Computed values

## trigonal GaPO4(0001) on SiO2(101) (I-42d)
r2SCAN+rVV10 with HSE06 band edges results
valence band discontinuity ΔE_v (positive if higher in GaPO4): -0.143 eV
conduction band discontinuity ΔE_c (positive if higher in GaPO4): -1.26 eV

## F-43m CdS(110) on Ia-3 Dy2O3(110)
r2SCAN+rVV10 with HSE06 band edges results
remark: 4f levels left out
valence band discontinuity ΔE_v (positive if higher in CdS): 1.01 eV
conduction band discontinuity ΔE_c (positive if higher in CdS): -2.37 eV

## cubic GeTe(100) on cubic GaN(110)
r2SCAN+rVV10 with HSE06 band edges results
valence band discontinuity ΔE_v (positive if higher in GeTe): 2.18 eV
conduction band discontinuity ΔE_c (positive if higher in GeTe): -0.543 eV

## Pm-3m SrMnO3(100) on Fm-3m MnS(100)
r2SCAN+rVV10 with HSE06 band edges results
valence band discontinuity ΔE_v (positive if higher in SrMnO3): -1.38 eV
conduction band discontinuity ΔE_c (positive if higher in SrMnO3): -2.25 eV

## P42/mnm MgF2(110) on Fm-3m HfO2(110), fit 3
r2SCAN+rVV10 with HSE06 band edges results
valence band discontinuity ΔE_v (positive if higher in MgF2): -2.27 eV
conduction band discontinuity ΔE_c (positive if higher in MgF2): 1.93 eV

## Cmcm NaAlF4(010) on P42/mnm MgF2(100), fit 2
r2SCAN+rVV10 with HSE06 band edges results
valence band discontinuity ΔE_v (positive if higher in NaAlF4): 1.64 eV
conduction band discontinuity ΔE_c (positive if higher in NaAlF4): 1.30 eV

## cubic PbTiO3(110) on rhombohedral LaAlO3(10-14), coincidence cell 2
r2SCAN+rVV10 with HSE06 band edges results
valence band discontinuity ΔE_v (positive if higher in PbTiO3): 0.654 eV
conduction band discontinuity ΔE_c (positive if higher in PbTiO3): -1.88 eV

## orthorhombic YAlO3(001) on trigonal SiO2(10-10)
r2SCAN+rVV10 with HSE06 band edges results
valence band discontinuity ΔE_v (positive if higher in YAlO3): 1.54 eV
conduction band discontinuity ΔE_c (positive if higher in YAlO3): 1.03 eV